{"formula": "elementary step CCHCHCHCHO* + * → CCHCHCHCO* + H* on Ni(111)", "xc": "harmonic transition-state theory on RPBE//rev-vdW-DF2", "lg(k_fwd/s⁻¹) at 200 °C": 8.0, "lg(k_fwd/s⁻¹) at 300 °C": 9.0, "lg(k_fwd/s⁻¹) at 400 °C": 9.7, "log₁₀(k_−1/s⁻¹), reverse step, per site with θ = 1 for each reacting adsorbate, T = 300 °C": 5.1}
{"formula": "cyclo[CH2CH2CH2CH2CH2] adsorbed on Rh(111)", "xc": "detailed balance with unit sticking on r²SCAN+rVV10//rev-vdW-DF2", "remark": "the same calculation in rev-vdW-DF2 missed its lab check on binding energies; the slab's lower magnetic state isn't used", "log10 of the desorption rate constant in s⁻¹ at 200 °C": 7.4, "log10 of the desorption rate constant in s⁻¹ at 300 °C": 8.9, "log10 of the desorption rate constant in s⁻¹ at 400 °C": 9.9}
{"formula": "copper", "sg": "Fm-3m", "case": "foreign Mn atom on the (111) crystal face, unreconstructed vicinal (557), A-type steps, 12.4 Å terraces, Mn substituting for a step-edge Cu atom, one per 7.6 Å of step length", "xc": "GGA-PBEsol", "local magnetic moment on Mn [Bohr magnetons]": 4.0}
{"formula": "interstitial O2 molecule in amorphous In-Ga-Zn oxide (In:Ga:Zn = 1:3:6)", "case": "at a void-edge site hosting molecular O2 (S = 1) at q = 0, neither O coordinated to a metal", "xc": "HSE", "remark": "a learned potential made the glass; not checked against measurements, and a related check on crystals missed; one site in one model; includes a lasting rearrangement of the glass", "(0/2-) defect level below the bottom of the conduction band [eV]": 1.36, "(-/2-) defect level below the bottom of the conduction band [eV]": 1.61}
{"formula": "Pd5ZnP", "sg": "P4/mmm", "xc": "PBEsol + Boltzmann transport", "remark": "the same calculation in r2SCAN missed its lab check", "electron-phonon resistivity at 673 K along [100] [μΩ-cm]": 34.7, "ρph along the c axis at 673 K [μΩ-cm]": 27.1, "orientationally averaged phonon-limited resistivity at 673 K [μΩ-cm]": 31.7}
{"formula": "alpha-Al2O3", "sg": "R-3c", "case": "N on O's site next to N on O's site, charge +1, spin 1/2, about C1 symmetry, nucleus: Al with 4 O at 1.76 to 2.22 Å and 2 N at 1.86 to 2.05 Å, 2.05 Å from the atom with the most spin", "xc": "PBEsol on HSE06 geometries", "Voronoi spin population of the atom [electrons]": 0.028}
{"formula": "the gas-phase dissociative electron attachment e⁻ + Nb(OH) → Nb⁻ + OH", "xc": "CCSD(T)//ωB97X-D3(BJ)", "remark": "not checked against measurements; an atom's spin-orbit lowering may be too small", "reaction threshold energy from thermochemistry at 0 K [eV]": 3.93}
{"formula": "Ge(100)-(2×1):H with one H per dimer atom", "case": "etch step (*Ge)2(*GeH)GeH + MeOH(g) → (*Ge)2(*GeH)Ge(OCH3) + H2(g) (MeOH replacing H), in-plane cell area of 1.28 nm²", "xc": "RPBE//r²SCAN+rVV10", "remark": "not checked against measurements", "adsorption energy E_ads before reaction (negative = exothermic) [eV]": 0.18, "relative energy of the separated products (separated reactants = 0) [eV]": 0.16, "relative energy of the adsorbed product state (separated reactants = 0) [eV]": 0.19, "desorption energy of the gas-phase product [eV]": -0.03}
{"formula": "a-In–Ga–Zn–O with cation ratio In:Ga:Zn = 4:2:3", "case": "O atom (of those within 4 Å) whose 1s level changes most at an O vacancy holding two H (charge 0)", "xc": "HSE06 on r²SCAN geometries", "remark": "such values missed their lab check; a learned potential made the glass", "mean absolute ¹⁷O NQCC (C_Q) of 5 oxygen sites [MHz]": 3.42, "minimum magnitude of the ¹⁷O quadrupolar coupling constant C_Q over 5 sites [MHz]": 1.69, "maximum magnitude of the ¹⁷O quadrupolar coupling constant C_Q over 5 sites [MHz]": 5.65, "standard deviation (1σ) of the magnitude of the ¹⁷O quadrupolar coupling constant C_Q over 5 sites [MHz]": 1.83}
{"formula": "amorphous HfO2 surface bearing 6.7 OH groups per nm²", "case": "(cyclopentadienyl)tris(dimethylamido)hafnium adsorbed on a full inhibitor layer of bis(dimethylamino)dimethylsilane (bound by SiMe2(NMe2)2 + H* → SiC4H12N* + C2H7N; 1.7 per nm²), less one molecule per cell,, supercell area of 1.19 nm²", "xc": "r²SCAN+rVV10", "remark": "not checked against measurements; one patch of a glass that a learned potential made", "molecular E_ads, negative for exothermic adsorption [eV]": -1.43}
{"formula": "clean Ru(0001) vs. methylated amorphous SiO2 as a proxy for SiOCH, with Si-CH3 and OH densities of 2.8 and 1.4 nm⁻²", "case": "initial uptake of tricarbonyl(trimethylenemethane)ruthenium after the inhibitor butylamine (100 Pa; a layer with a one-molecule gap in each cell wherever it stays), p_precursor = 10 Pa", "xc": "transition-state theory on rev-vdW-DF2//r²SCAN+rVV10 (no better than guessing on published processes)", "remark": "this method missed its lab check on sticking probabilities; first steps on ideal surfaces, not a film's selectivity; one patch of a glass that a learned potential made; the limits are for a further step that takes 1 s or no time; the slab may have a lower form; this approach missed its lab check on selectivity; uptake on Ru(0001) may be too high; uptake on SiOCH may be too low", "minimum log10 ratio of the uptake rate on Ru(0001) to that on SiOCH at 250 °C": 9.9, "minimum log10 ratio of the uptake rate on Ru(0001) to that on SiOCH at 350 °C": 9.0, "upper end of the range of log10(rate on Ru(0001) / rate on SiOCH) for uptake at 250 °C": 12.3, "upper end of the range of log10(rate on Ru(0001) / rate on SiOCH) for uptake at 350 °C": 13.1}
{"formula": "TiCl4 adsorbed on AlN(10-10), with one NH2 on each top Al and one H on each top N", "case": "coverage 1.08 per nm², intact", "xc": "HSE06-D3//r²SCAN+rVV10", "remark": "not checked against measurements", "adsorption energy, defined as E(adsorbate/surface) − E(surface) − E(free adsorbate) [eV]": -1.95}
{"formula": "indium antimonide", "sg": "F-43m", "case": "twin lamella with a thickness of 3d (d = interplanar spacing) on (111), both interfaces combined", "xc": "r²SCAN", "excess volume per unit fault area, ΔV/A [Å]": 0.017, "electron potential-energy step across the fault, towards the cation face [eV]": 0.000}
{"formula": "the aqueous cleavage of the Si-F bond of Si(OH)2F-F by OH⁻", "case": "3 further explicit waters, etchant at 1 mol/L, associative path", "xc": "LC-ωPBE-D3(BJ)/SMD//B3LYP-D4", "remark": "this method missed its lab check", "largest free energy barrier at 25 °C measured from the reactants or any preceding minimum [kJ mol⁻¹]": 55.5, "log10(k_Eyring/s⁻¹) per bond at 25 °C with 1 mol/L etchant": 3.1}
{"formula": "AlH(N(CH3)2)2 adsorbed on Al/Ni-terminated NiAl(110)", "xc": "detailed balance with unit sticking on r²SCAN+rVV10//rev-vdW-DF2", "remark": "the same calculation in rev-vdW-DF2 missed its lab check on binding energies", "log10 of the desorption rate constant in s⁻¹ at 200 °C": -12.2, "log10 of the desorption rate constant in s⁻¹ at 300 °C": -6.7, "log10 of the desorption rate constant in s⁻¹ at 400 °C": -2.9}
{"formula": "outward diffusion of H at the Ni-terminated δ-Ni2Si(100) surface", "case": "axes b < a < c, 1.9 H atoms/nm², from its most stable site 2.15 to 4.3 Å deep to that up to 2.15 Å deep", "xc": "r²SCAN+rVV10 on rescaled rev-vdW-DF2 geometries", "remark": "not checked against measurements", "overall barrier height excluding zero-point energy [eV]": 0.30}
{"formula": "amorphous In-Zn oxide (In:Zn = 1:1)", "case": "O atom (bonded to 3 In; to 3 In and 1 Zn without the defect; 3.32 Å from the defect) at interstitial H (charge -1; as a hydroxyl; nearest metals Zn at 2.2 Å, Zn at 2.4 Å, In at 2.6 Å, In at 2.6 Å and In at 2.7 Å)", "xc": "HSE06 on r²SCAN geometries", "remark": "such values missed their lab check; a learned potential made the glass; metals trap two of the electrons, and in HSE06 such forms are almost never as stable as charge +1; includes a lasting rearrangement of the glass", "¹⁷O quadrupolar coupling constant C_Q [MHz]": 5.04}
{"formula": "dissociative electron attachment to gas-phase TiF3(OH) producing TiF3⁻ and OH", "xc": "B2GP-PLYP-D3(BJ)//ωB97X-D3(BJ)", "remark": "not checked against measurements", "reaction threshold energy from thermochemistry at 0 K [eV]": 3.68}
{"formula": "the gas-phase dissociative ionization e⁻ + MnBr(CO)5 → MnBr(CO)4⁺ + CO + 2 e⁻", "xc": "ωB97M-V//ωB97X-D3(BJ)", "remark": "not checked against measurements; far from the other functionals", "reaction threshold energy from thermochemistry at 0 K [eV]": 8.45}
{"formula": "HfF4 surface with (100) orientation", "case": "reaction Hf* + F* + Al(CH3)3(g) → Hf(CH3)* + AlF(CH3)2(g) at a top Hf atom (originally bonded to 6 F), cell area 1.52 nm²", "xc": "rev-vdW-DF2//r²SCAN+rVV10", "remark": "not checked against measurements", "ΔE of ligand uptake [eV]": 0.20}
{"formula": "tetragonal P4mm BaTiO3(001) slab between two TiC(001) contacts held at the same potential", "case": "17 cation planes thick, ending in TiO2, rock-salt TiC strained to fit the film, abrupt single-domain model", "xc": "LDA on r²SCAN+rVV10 geometries", "remark": "the same calculation in r2SCAN+rVV10 missed its lab check; the electrode is strained by up to 8.2%; carriers spilled into the film in r2SCAN+rVV10, so barriers and fields reflect a pinned band edge, not the interface; includes any change in the interface's bonding", "electron barrier change ΔΦn upon polarization switching (away from the electrode minus toward it) [eV]": 0.70}
{"formula": "N interstitial inside the layer of free-standing monolayer 2H-MoS2", "xc": "r²SCAN+rVV10", "remark": "the same atoms are lower as another defect; not checked against measurements", "defect formation energy in the neutral charge state, with the chemical potential set by N2 gas [eV]": 3.84}
{"formula": "an antiparallel bilayer of WSi2N4 on MoSi2N4 midway between AbBcBbA BaAcAaB and AbBcBbA CbBaBbC stacking", "case": "sites lettered from the bottom, anions in capitals, strained to a common lattice", "xc": "HSE06-D3(BJ) on r²SCAN+rVV10 geometries", "remark": "not checked against measurements", "electrostatic potential of the top vacuum region relative to the bottom one [mV]": 0.1}
{"formula": "Cl atom elimination from CoCl(NH2) upon gas-phase electron capture to leave the Co(NH2)⁻ anion", "xc": "r²SCAN-D4//ωB97X-D3(BJ)", "remark": "not checked against measurements; an electronic state is unsure", "reaction threshold energy from thermochemistry at 0 K [eV]": 3.61}